Calculations on hexagonal GePd₂Sr in #194 with r2SCAN meta-GGA yield a ρ × λ (worst axis) of 59.1 ×10⁻¹⁶ Ω m².
With r2SCAN+U, we obtain for tetragonal Ba₅Mn₄O₂₁Sm₈ in #87 a total magnetic moment without the 4f contribution of 0.00 μB per formula unit.
Calculations on orthorhombic Co₂FO₃ in #63 with r2SCAN+U yield a mean Bader charge on cobalt atoms of 1.69 e, a mean Bader charge on oxygen atoms of -0.90 e and a mean Bader charge on fluorine atoms of -0.69 e.
With r2SCAN shifted to the HSE06 gap, we obtain for Ag2ZnGeS4 in Pmn21 a calculated onset energy in excess of the band gap E_g of 0.17 eV, an energy at which direct absorption first reaches 10 per micrometre of 3.38 eV, a coefficient of direct absorption for 589 nm light of 1.1 per μm and a theoretical maximum power conversion efficiency of a 0.5 μm thick solar cell from direct absorption of 20.0 %.